Computed values

YOBr in P4/nmm by PBE with ACBN0's U's -> mean U of the most electronegative anion's p shell by ACBN0 4.0 eV